First-principles data

Formula; Symmetry; Case; Theory; Remark; ¹⁷O CQ [MHz]; Voronoi atomic spin population ρ [electrons]
HfO2; Pca21; Ti on Hf's site next to interstitial O, charge +1, spin 1/2, about C1 symmetry, nucleus: O with 1 O at 1.31 Å, 1 Ti at 2.05 Å and 1 Hf at 2.25 Å, part of the defect, 1.31 Å from the atom with the most spin; r2SCAN on HSE06 geometries; "this charge is never the stable one; the electron may be partly the host's own"; -13.7; 0.351